- ZrFeRhGa (space group #216): LDA density of states within about 0.2 eV of the Fermi level 0.183 states/eV per atom, mean Fermi velocity 2.848 10⁵ m/s
- ScNbO4 (space group C2/c), (010) surface, 10.5 Å film: GGA-PBEsol (remark: doubtful: the cells may differ in a second way, such as a distortion that only some of them made, so their differences needn't come from the stated change) surface energy 1.04 J/m²